| compound | space group | method | remark | excess enthalpy over a mechanical mixture of C2 Si₂S₃O and C2 Si₂Se₃O [meV/atom] |
|---|---|---|---|---|
| Si2Se2SO | C2 | PBEsol+D3(BJ) | doubtful: it includes the strain energy of another functional's geometry | -4.252 |